DFT results

F adsorbed on clean HfN(100), coverage 29.4 nm⁻², reaction HF(g) → F(surface) + 1/2 H2(g), 0.81 nm^2 surface supercell by RPBE//r2SCAN+rVV10 (remark: not checked against measurements; a rebuilt layer, which a real surface needn't reach; the slab may be too thin) -> mean energy change of the reaction on going from zero to this coverage -1.12 eV
the reaction Ru(acac)2(CO)2* → Ru(CH3C(O)CC(CH3)O)(acac)(CO)2* + H* on Al-terminated RuAl(100) precovered with 2.5 CH3 per nm², 1.61 nm² cell, acac: acetylacetonate by harmonic transition-state theory on r2SCAN+rVV10//rev-vdW-DF2 (remark: the same calculation in rev-vdW-DF2 missed its lab check on clean surfaces' barriers; the barrier may be far too high, as the path may not begin at the reactant's lowest pose; may be too fast, as any rise to the separated fragments isn't counted) -> log10(k_f/s⁻¹) at 200 °C -1.2, log10(k_f/s⁻¹) at 300 °C 1.2, log10(k_f/s⁻¹) at 400 °C 3.0
monoclinic zirconium(IV) oxide, tantalum at the zirconium position complexed with magnesium at the zirconium position, charge 0, spin 1/2, about C1 symmetry, nucleus: Mg with 6 O at 2.08 to 2.24 Å, part of the defect, 2.18 Å from the atom with the most spin by r2SCAN on HSE06 geometries (remark: this charge is never the stable one; the sign means little, as η is near 1) -> C_Q(²⁵Mg) -4.49 MHz
amorphous Ga-Zn oxide (Ga:Zn = 1:1), Zn atom (neighbours O at 1.90, 1.90, 2.10 and 2.19 Å; nearest metal Zn at 3.05 Å; 4.84 Å from the defect) at an O vacancy holding one H (charge 0; as H on metal; the missing O was bonded to 1 Ga and 3 Zn; nearest metals Zn at 1.8 Å, Zn at 1.9 Å, Ga at 1.9 Å, Ga at 2.9 Å and Zn at 3.0 Å) by LAK on r2SCAN geometries (remark: a learned potential made the glass; it may ionize in a larger cell; this form is never the stable one in HSE06) -> integrated s spin density within the atom's PAW sphere 0.007 electrons, atomic p spin population (PAW sphere) 0.002 electrons, d contribution to the atomic spin moment inside the PAW sphere 0.001 electrons